When HfTiGe$_{2}$C$_{4}$ in P3m1, #156 is calculated with DFT-HSE06, the atomic volume is 13.3 A^3/atom. When Te$_{2}$Se in P6$_{3}$mc, #186 (at 3 GPa) is calculated with CHGNet 0.3.0+D3(BJ) (machine-learned potential) (remark: without LO-TO splitting), the highest Γ-point phonon frequency is 137 cm^-1. When K$_{3}$SH in Pm$\bar{3}$m, #221 is calculated with SCAN+rVV10, the theoretical minimum direct energy gap is 3.755 eV. We ran DFT-r2SCAN on Ga$_{5}$PSb$_{4}$ in I$\bar{4}$, #82 and found that its softest optical mode frequency at q = 0 (negative if unstable) is 74.95 cm^-1, its orientation-averaged phonon thermal conductivity at 300 K is 18.78 W/mK, its phonon thermal conductivity κ$_{ph}$ in the plane normal to c at 300 K is 18.77 W/mK, its c-axis lattice thermal conductivity at 300 K is 18.79 W/mK and its orientation-averaged phonon thermal conductivity at 300 K for isotopically pure material is 19.11 W/mK. We ran DFT-r2SCAN on Pb$_{6}$Se$_{5}$ in C2/m, #12 and found that its D$_{calc}$ is 8.092 g/cc, its mean NN distance is 3.044 angstrom, its lattice parameter a is 7.413 angstrom, its cell parameter along the b axis is 12.85 angstrom, its unit-cell parameter c is 7.479 angstrom and its conventional-cell β is 109.3 °. When Y$_{2}$InAlN$_{4}$ in P3m1, #156 is calculated with WC, the conduction-band effective mass is 0.17 m_e. We ran DFT-r2SCAN on SrSbBiO$_{6}$ in P312, #149 and found that its harmonic average of the effective mass of holes over crystal directions is 3.966 m_e. When Ge3SSeTe in Cm, monoclinic is calculated with optB88-vdW, the atomic volume is 25.6 A^3/atom. When Zr$_{4}$CoPd in P4/mmm, #123 is calculated with DFT-r2SCAN, the softest optical mode frequency at q = 0 (negative if unstable) is 76.43 cm^-1. When NaRbK$_{2}$OI$_{2}$ in I4mm, #107 is calculated with DFT (LDA) (remark: doubtful: it includes the strain energy of another functional's geometry), the ΔE$_{f}$ is -1.51 eV/atom. We ran r2SCAN+rVV10 on MgCdCuInSe4 in Cm and found that its alloy formation enthalpy from the Cm parent compounds Mg$_{2}$CuInSe$_{4}$ and Cd$_{2}$CuInSe$_{4}$ is 0.264 meV atom⁻¹. When Ba$_{4}$CaS$_{5}$ in R$\bar{3}$m, #166 is calculated with DFT-r2SCAN, the atomic volume is 31.0 A^3/atom.